Computed values

When the (11-20) surface of niobium sulfide Nb<sub>3</sub>S<sub>4</sub> (space group P6<sub>3</sub>/m, #176) is calculated with DFT-r2SCAN, the work function φ is 4.72 eV.
We ran DFT-r2SCAN on the (001) surface of ordered Ta<sub>0.5</sub>Nb<sub>0.5</sub> (space group Cmmm, #65) (remark: on the Ta side of (001), next to Ta) and found that its r2SCAN activation energy for dissociation of adsorbed H<sub>2</sub>O is 0.13 eV, its final-state energy for H<sub>2</sub>O dissociation onto adjacent sites (r2SCAN) is -3.27 eV and its energy of the H<sub>2</sub>O dissociation transition state with the r2SCAN functional is -0.572 eV.
When Sr<sub>4</sub>(CN<sub>2</sub>)N<sub>2</sub> (space group Pnma, #62) is calculated with r2SCAN, averaged at 300 K, over all directions, the avg. m<sub>h</sub>* is 5.36 mₑ.
When the (001) surface of ordered CdSnAs<sub>1.5</sub>P<sub>0.5</sub> (space group C2, #5) is calculated with DFT-r2SCAN, the γ<sub>surf</sub> is 0.61 J/m2.
When CuPt-ordered InSb<sub>0.5</sub>As<sub>0.5</sub> is calculated with r2SCAN+rVV10, the magnetization M is 0.00 μB per atom.
When the (130) surface of NaCaTa2O6 (space group Cmmm) is calculated with DFT-r2SCAN, the γ<sub>surf</sub> is 1.13 J/m2.
We ran DFT-r2SCAN on LaRuSi2 (space group P21/m) and found that its formation energy per atom is -0.88 eV per atom.
When the (102) surface of copper zinc gallium sulfide CuZn<sub>2</sub>GaS<sub>4</sub> (space group I-42m, #121) is calculated with r2SCAN+rVV10, the γ<sub>surf</sub> is 0.74 J/m2.
We ran DFT-r2SCAN on the (10-12) surface of MAX-phase chromium aluminium carbide and found that its work function φ is 4.16 eV.
When the (11-23) surface of Sb<sub>2</sub>AsTe (space group R-3m, #166) is calculated with r2SCAN+rVV10, the γ<sub>surf</sub> is 0.34 J/m2.
When the (110) surface of AgGaTeSe (space group Cc, #9) is calculated with r2SCAN+rVV10, the γ<sub>surf</sub> is 0.44 J/m2.
When the strontium chromium hafnium oxide Sr<sub>24</sub>CrHf<sub>3</sub>O<sub>32</sub> (space group P4/mmm, #123) is calculated with DFT-HSE06, the theoretical E<sub>gap</sub> is 2.86 eV.
We ran r2SCAN+D4 on Rh<sub>2</sub>Cu intermetallic (space group P-3m1, #164) and found that its theoretical E<sub>gap</sub> is 0.00 eV.
We ran DFT-r2SCAN on the barium palladium arsenide BaPd<sub>5</sub>As<sub>2</sub> (space group Immm, #71) and found that its magnetization M is 0.00 μB per atom.
We ran an optimally tuned hybrid (PBE-based, with a spin-orbit correction) on the zinc indium selenide Zn<sub>3</sub>In<sub>2</sub>Se<sub>6</sub> (space group R3, #146) and found that its excess of the minimum direct energy gap over E<sub>g</sub> as predicted by the optimally tuned hybrid is 0.00 eV.
We ran DFT-r2SCAN on the calcium silver phosphide CaAgP (space group P-62m, #189) and found that its ρ is 4.98 g/cc, its formation energy ΔE<sub>cp</sub> relative to the most competing phases is -21 meV/atom and its crystal binding energy relative to isolated atoms is 3.66 eV per atom.
We ran DFT-HSE06 on NaScP<sub>2</sub>S<sub>6</sub> (space group P-31c, #163) and found that its magnetization M is 0.00 μB per atom.
When the europium gallium silicide Eu<sub>2</sub>GaSi (space group Amm2, #38) is calculated with r2SCAN+rVV10, the magnetization M is 0.00 μB per atom.
When CaIrSn<sub>2</sub> intermetallic (space group Cmcm, #63) is calculated with DFT-r2SCAN, the bulk modulus K is 85 GPa.
We ran r2SCAN, against HSE06's band edges on Ga on the Ge site (Ga<sub>Ge</sub>) in perovskite strontium metagermanate and found that its trap depth of the deepest defect level, relative to the nearest band edge is 0.44 eV and its acceptor transition level of the dopant relative to the valence-band maximum is 0.44 eV.
When the (023) surface of calcium indium bromide CaInBr<sub>3</sub> (space group Cmcm, #63) is calculated with r2SCAN+rVV10, the γ<sub>surf</sub> is 0.27 J/m2.
When As<sub>2</sub>Te<sub>2</sub>Se (space group R-3m, #166) is calculated with r2SCAN+rVV10, the V/N is 26.7 A^3/atom.
When WC-type TaC (space group P-6m2) (no spin) is calculated with DFT-r2SCAN, the formation energy per atom is -0.24 eV per atom. When TaC (Fm-3m) is measured, the formation enthalpy is -143.6 kJ/mol, or -0.7442 eV/atom (298 K).
When pyrite-type CdSe2 (space group Pa-3) is calculated with DFT-HSE06, the theoretical smallest valence-to-conduction band separation at the same k-point is 1.72 eV.